Computed values

Compound; Case; Functional; Remark; Result
the gas-phase reaction TeH(OH) → Te + H2O; -; ωB97M(2)//PBE0-D3(BJ); "not checked against measurements; the products need a change of spin"; activation enthalpy at 298 K (one step) 169.5 kJ/mol
gas-phase reaction ZnH(NEtMe) → ZnH(NHMe) + C2H4; -; CCSD(T)//PBE0-D3(BJ); not checked against measurements; activation enthalpy at 298 K (one step) 267.9 kJ/mol
the gas-phase reaction Te(OiPr)2 + NH3 → Te(NH2)(OiPr) + iPrOH; -; ωB97M-V//PBE0-D3(BJ); "not checked against measurements; the barrier from the reactants' complex may be much higher"; "activation enthalpy at 298 K (one step, from separated reactants) 80.2 kJ/mol; Gibbs energy of activation at 298 K and 1 bar (one step, from separated reactants) 126 kJ/mol; Gibbs energy of activation at 500 K and 1 bar (one step, from separated reactants) 158 kJ/mol; Gibbs energy of activation at 700 K and 1 bar (one step, from separated reactants) 190 kJ/mol"
gas-phase reaction SbH2(NiPr2) → SbH2(NHiPr) + propene; -; ωB97M-V//PBE0-D3(BJ) in PySCF; not checked against measurements; activation enthalpy at 298 K (one step) 262.1 kJ/mol
gas-phase reaction BH2(NEt2) → BH3 + EtN=CHMe; -; ωB97M(2)//PBE0-D3(BJ); "not checked against measurements; the saddle lies below the separated products"; activation enthalpy at 298 K (one step) 210.9 kJ/mol
gas-phase reaction AlMe2(iPr) → AlHMe2 + propene; -; PBE0-D3(BJ); the same calculation in ωB97M-V missed its lab check; "activation enthalpy at 298 K (one step) 116.2 kJ/mol; activation entropy at 298 K and 1 bar (one step) -27 J/(mol K)"
the gas-phase silylation AlH(CH3)2 + SiHCl3 → Al(SiCl3)(CH3)2 + H2; -; r2SCAN-D4//ωB97X-D3(BJ); not checked against measurements; activation enthalpy at 298 K (from separated reactants, singlet path) 67.1 kJ/mol
gas-phase reaction ZrCl3(OiPr) → ZrHCl3 + Me2CO; -; CCSD(T)//PBE0-D3(BJ); "not checked against measurements; the saddle lies below the separated products; a structure keeps a stray imaginary mode"; activation enthalpy at 298 K (one step) 193.7 kJ/mol
the gas-phase reaction Al(CH2CHCH2)(N(CH3)2)2 → Al(N(CH3)2) + CH3N(CH3)CH2CHCH2; -; rev-vdW-DF2//PBE0-D3(BJ); "the same calculation in ωB97M-V missed its lab check on main-group barriers; the saddle lies below the separated products"; activation enthalpy at 298 K (one step) 149.7 kJ/mol
gas-phase reaction Si(NEt2)4 + HF → SiF(NEt2)3 + HNEt2; -; PBE0-D3(BJ); "not checked against measurements; the barrier from the reactants' complex may be much higher"; "activation enthalpy at 298 K (one step, from separated reactants) 43.4 kJ/mol; activation entropy at 298 K and 1 bar (one step, from separated reactants) -149 J/(mol K)"
gas-phase reaction PtO2 → Pt + O2; -; optB88-vdW//PBE0-D3(BJ); the same calculation in ωB97M-V missed its lab check on main-group barriers; activation enthalpy at 298 K (one step) 391.3 kJ/mol
protolytic elimination of HCl from MoOCl₄ + HI to form MoOCl₃I in the gas phase; -; ωB97M-V//ωB97X-D3(BJ); this method missed its lab check on activation energies; activation enthalpy at 298 K (from separated reactants, singlet path) 54.5 kJ/mol
the gas-phase reaction TiCp2Me2 + H2O → TiCpMe2(OH) + CpH; -; PBE0-D3(BJ); "not checked against measurements; the barrier from the reactants' complex may be much higher"; "activation enthalpy at 298 K (one step, from separated reactants) 87.3 kJ/mol; activation entropy at 298 K and 1 bar (one step, from separated reactants) -136 J/(mol K)"
the gas-phase reaction cyclo[CH(SiCl3)CHCHCHCH] → cyclo[C(SiCl2)CHCHCHCH] + HCl; -; PBE0-D3(BJ); "the same calculation in ωB97M-V missed its lab check on main-group barriers; the saddle lies below the separated products"; "activation enthalpy at 298 K (one step) 280.5 kJ/mol; activation entropy at 298 K and 1 bar (one step) 11 J/(mol K)"
gas-phase reaction TiH4 + H2S → TiH3(SH) + H2; -; r2SCAN-D4//ωB97M-V; "not checked against measurements; the reactants first form a complex; a lower saddle may have been missed; the barrier from the reactants' complex may be much higher"; activation enthalpy at 298 K (one step, from separated reactants) -50.1 kJ/mol
gas-phase reaction Ti(OMe)4 + H2O → Ti(OH)(OMe)3 + MeOH; -; CCSD(T)//PBE0-D3(BJ); "not checked against measurements; the saddle lies below the separated products; the barrier from the reactants' complex may be much higher"; activation enthalpy at 298 K (one step, from separated reactants) 5.7 kJ/mol
gas-phase addition Nb((CH3)3CN)(N(CH3)2)3 + H2 → NbH((CH3)3CNH)(N(CH3)2)3; -; PBE0-D3(BJ)//ωB97X-D3(BJ); not checked against measurements; activation enthalpy at 298 K (from separated reactants, singlet path) 116.8 kJ/mol
gas-phase reaction Al(CH3CH(CH2)CH3)2(Me-amd) → Al(CH3CH(CH2)CH3)(Me-amd)(CH3) + CH3CHCH2; Me-amd: N,N'-dimethylacetamidinate; ωB97M-V//PBE0-D3(BJ); this method missed its lab check on main-group barriers; activation enthalpy at 298 K (one step) 219.8 kJ/mol
gas-phase reaction In(OtBu)3 + NH3 → In(NH2)(OtBu)2 + tBuOH; -; ωB97M(2)//PBE0-D3(BJ); "not checked against measurements; the saddle lies below the separated products; the reactants first form a complex; the barrier from the reactants' complex may be much higher"; activation enthalpy at 298 K (one step, from separated reactants) -33.9 kJ/mol
the gas-phase reaction MoOCl4 + SiH3OH → Mo(OSiH3)(OH)Cl4; "second reactant: a molecular model of a lone silanol, in its smallest model; surface modeled: silica"; PW6B95-D3(BJ)//ωB97X-D3(BJ) (ωB97X-V for some structures); not checked against measurements; activation enthalpy at 298 K (from separated reactants, singlet path) 91.1 kJ/mol
the gas-phase reaction PH2(NEtMe) → PH + HNEtMe; -; ωB97M(2)//PBE0-D3(BJ); "not checked against measurements; the products need a change of spin"; activation enthalpy at 298 K (one step) 214.7 kJ/mol
the gas-phase reaction Ru(acac)3 + H2O → Ru(OH)(acac)2 + Hacac; acac: acetylacetonato; ωB97M-V//PBE0-D3(BJ); "not checked against measurements; the saddle lies below the separated products; the barrier from the reactants' complex may be much higher"; "activation enthalpy at 298 K (one step, from separated reactants) 87.3 kJ/mol; Gibbs energy of activation at 298 K and 1 bar (one step, from separated reactants) 131 kJ/mol; Gibbs energy of activation at 500 K and 1 bar (one step, from separated reactants) 162 kJ/mol; Gibbs energy of activation at 700 K and 1 bar (one step, from separated reactants) 192 kJ/mol"
the gas-phase insertion SiCl(CH3)3 + SiCl2 → CH3Si(CH3)2SiCl3; -; CCSD(T)//ωB97X-D3(BJ); the same calculation in ωB97M-V missed its lab check on activation energies; activation enthalpy at 298 K (from separated reactants, singlet path) 56.2 kJ/mol
gas-phase oxidative addition of SiH₂Cl₂ to CuI to form Cu(SiH₂Cl)ClI; -; ωB97M-V//ωB97X-D3(BJ); this method missed its lab check on activation energies; activation enthalpy at 298 K (from separated reactants, triplet path) 221.9 kJ/mol
gas-phase reaction Al(EtCp)(CH3)2 → AlH(CH3)2 + cyclo[C(CHCH3)CHCHCHCH]; -; optB88-vdW//PBE0-D3(BJ); "the same calculation in ωB97M-V missed its lab check on main-group barriers; the saddle lies below the separated products; a bond opens before this saddle, over an unknown barrier"; activation enthalpy at 298 K (one step) 129.0 kJ/mol
the gas-phase ligand exchange MoOF4 + SiH2Cl2 → MoOClF3 + SiH2ClF; -; ωB97M-V//ωB97X-D3(BJ); not checked against measurements; activation enthalpy at 298 K (from separated reactants, singlet path) 47.3 kJ/mol
the gas-phase reaction AlH2(NiPr2) → AlH + HNiPr2; -; r2SCAN-D4//PBE0-D3(BJ); "not checked against measurements; the program warned about an electronic state"; activation enthalpy at 298 K (one step) 251.3 kJ/mol
the gas-phase reaction Te(OtBu)2 + NH3 → Te(NH2)(OtBu) + tBuOH; -; CCSD(T)//PBE0-D3(BJ); "not checked against measurements; the barrier from the reactants' complex may be much higher"; activation enthalpy at 298 K (one step, from separated reactants) 91.1 kJ/mol
the gas-phase reaction Ir(allyl)(chd) + NH3 → Ir(NH2)(chd) + propene; chd: 1,3-cyclohexadiene; r2SCAN-D4//PBE0-D3(BJ); "not checked against measurements; the barrier from the reactants' complex may be much higher"; activation enthalpy at 298 K (one step, from separated reactants) 43.2 kJ/mol
gas-phase reaction Hf(CH3)2Cp2 + Si(OH)(CH3)(OSiH3)2 → Hf(OSi(CH3)(OSiH3)2)(CH3)Cp2 + CH4; "second reactant: a molecular model of a silanol beside a methyl; surface modeled: a low-k organosilicate"; r2SCAN-D4//ωB97X-D3(BJ); not checked against measurements; activation enthalpy at 298 K (from separated reactants, singlet path) -3.6 kJ/mol
the gas-phase reaction Hf(NEt2)4 + HF → HfF(NEt2)3 + HNEt2; -; PBE0-D3(BJ); "not checked against measurements; the reactants first form a complex; the barrier from the reactants' complex may be much higher"; "activation enthalpy at 298 K (one step, from separated reactants) -43.5 kJ/mol; activation entropy at 298 K and 1 bar (one step, from separated reactants) -159 J/(mol K)"
the gas-phase reaction InMe2(OMe) → InHMe2 + HCHO; -; CCSD(T)//PBE0-D3(BJ); "not checked against measurements; the saddle lies below the separated products"; activation enthalpy at 298 K (one step) 126.7 kJ/mol